DFT results

Task: estimate the rev-vdW-DF2 result for orthorhombic SiSe2 (biaxially strained by -1.5% in the (100) plane).
Answer: softest optical mode frequency at q = 0 (negative if unstable) 54.14 cm^-1

Q: What does PET-OMAD-S (machine-learned potential) give for YInAlP3 (I4mm)?
A: The softest optical mode frequency at q = 0 (negative if unstable) is -104.6 cm^-1.

Task: estimate the DFT (PBE) result for YGa5N6 (Cm).
Answer: electron effective mass m* 0.18 mₑ

Q: What does rev-vdW-DF2 give for SnTiTe4 (P-3m1) (at 3 GPa)?
A: The a is 3.885 Å, the lattice parameter c is 12.56 Å, the theoretical density is 6.848 g/cc, the mean nearest-neighbour (NN) spacing is 2.848 Å, the d_min(Te–first shell) is 2.775 Å and the longest Te bond length in the first coordination shell is 2.920 Å.

Q: What does PBE+D3(BJ) give for In3GaSe2S2 (P3m1) (-3.6% (0001) biaxial strain, out-of-plane dimension fixed)?
A: The mean nearest-neighbour (NN) spacing is 2.515 Å, the d_min(In–first shell) is 2.501 Å and the longest In bond length in the first coordination shell is 2.758 Å.

Q: What does optB88-vdW give for KScGa8 (C2/m) (remark: doubtful)?
A: The density of states within about 0.2 eV of the Fermi energy is 0.297 states/eV per atom.

Q: What does PBE+D3(BJ) give for BiSbSe2I2 (Pmn21)?
A: The longest Sb bond length in the first coordination shell is 2.784 Å.

Q: What does DFT (r2SCAN) give for LaZnSbS (P4/nmm) (biaxially strained by -1.5% in the (100) plane)?
A: The lattice parameter c is 9.416 Å, the theoretical density is 5.878 g/cc, the mean nearest-neighbour (NN) spacing is 2.770 Å, the d_min(S–first shell) is 2.795 Å, the longest S bond length in the first coordination shell is 2.802 Å and the perpendicular strain ε⊥ along the (100) normal is 1.771 %.

Q: What does DFT (r2SCAN) give for Cd2SSe (Cm) (Cm order with 50% unlike pairs)?
A: The atomic volume is 27 Å3/atom.

Task: estimate the GW (G0W0@PBEsol) result for Zn2SnSiO6 (R3).
Answer: computed lowest direct bandgap 4.328 eV

Task: estimate the WC result for RhAl4 (I4/m).
Answer: density of states within about 0.2 eV of the Fermi energy 0.355 states/eV per atom

Q: What does PBE+D3(BJ) give for In4TeSeS2 (P3m1) (P3m1 order with 0% unlike pairs)?
A: The a is 4.035 Å, the lattice parameter c is 33.15 Å, the theoretical density is 5.188 g/cc and the mean nearest-neighbour (NN) spacing is 2.650 Å.

Task: estimate the DFT (PBEsol) result for Y2ScInN4 (R3m).
Answer: εs 53

Q: What does rev-vdW-DF2 give for PbMnTiO4 (I4mm) (remark: doubtful)?
A: The density of states within about 0.2 eV of the Fermi energy is 0.207 states/eV per atom and the spin polarization P close to the Fermi level is -92.07 %.

Q: What does rVV10 give for RhCo (P-6m2) (+0.5% biaxial strain in the (11-20) plane)?
A: The magnetic moment is 1.3 Bohr magnetons per atom.

Task: estimate the SCAN result for CaIr2As2 (I4/mmm).
Answer: density of states within about 0.2 eV of the Fermi energy 0.358 states/eV per atom

Q: What does DFT (PBEsol) give for Al2NP (P3m1) (biaxially strained by -1.2% in the (10-10) plane) (remark: without LO-TO splitting)?
A: The highest-frequency Γ mode without LO–TO splitting is 659 cm^-1.

Q: What does DFT (PBEsol) give for Mg5CdO6 (C2/m) (+1.5% biaxial strain in the (001) plane)?
A: The longest Cd bond length in the first coordination shell is 2.295 Å and the perpendicular strain ε⊥ along the (001) normal is -0.778 %.

Task: estimate the DFT (PBE) result for MoCrB8 (C2/m) (at 3 GPa).
Answer: a 7.441 Å, lattice parameter b 2.898 Å, lattice parameter c 7.419 Å, theoretical density 4.919 g/cc, mean nearest-neighbour (NN) spacing 1.826 Å and d_min(Mo–first shell) 2.171 Å

Q: What does DFT (r2SCAN) give for ZrCrN2 (P-3m1) (remark: not the ground state)?
A: The formation enthalpy is -1.1 eV atom⁻¹.

Q: What does DFT (r2SCAN) give for NbWCN (Pmm2) (biaxially strained by -1.5% in the (010) plane) (remark: without LO-TO splitting)?
A: The highest-frequency Γ mode without LO–TO splitting is 685 cm^-1.

Q: What does MACE-MPA-0 (machine-learned potential) give for Li2Pd3SN8 (R-3m)?
A: The bulk modulus B0 is 96 GPa.

Q: What does GW (G0W0@PBEsol) give for RbAuSe (Cmcm) (+2.4% (100) biaxial strain, out-of-plane dimension fixed)?
A: The computed electronic band gap is 2.9 eV.

Q: What does DFT (PBEsol) give for HfZr2TiO8 (Pm) (biaxially strained by +1.5% in the (001) plane)?
A: The atomic volume is 20 Å3/atom.

Task: estimate the DFT (PBE) result for a two-dimensional (2D) nanosheet of ScBiSb2Se2Te4.
Answer: a 4.189 Å, lattice parameter b 7.402 Å, mean nearest-neighbour (NN) spacing 2.852 Å, vertical distance between the top and bottom atoms 7.146 Å, d_min(Se–first shell) 2.708 Å and longest Se bond length in the first coordination shell 3.365 Å

Q: What does HSE06@PBE give for MgY2Te4 (P-6m2) (+2% biaxial strain in the (0001) plane)?
A: The computed lowest direct bandgap is 1.995 eV.

Task: estimate the PBE+rVV10L result for MnFe (P4/mmm) (remark: doubtful).
Answer: computed electronic band gap 0.0 eV

Task: estimate the DFT (PBEsol) result for β-Si3N4 (P63/m) (at 10 GPa).
Answer: εs 8
Experiment gives Si3N4 (β, P63/m) at ambient pressure a static permittivity of 7.9 (ceramic, 298 K).

Task: estimate the PET-MAD-S 1.6 (machine-learned potential) result for CoPd3GeSi3 (Pm) (at 2 GPa).
Answer: atomic volume 14 Å3/atom

Task: estimate the DFT (PBE) result for La2TiBiO6 (R3).
Answer: magnetic moment 0.1 Bohr magnetons per atom

Task: estimate the r²SCAN+rVV10 result for In3B4N7 (Cm) (at 2 GPa).
Answer: computed lowest direct bandgap 2.609 eV

Q: What does DFT (PBE) give for Al3PAs2 (P3m1) (under uniaxial strain of -3% in the [11-20] direction)?
A: The mean strain normal to the load axis is 0.720 %.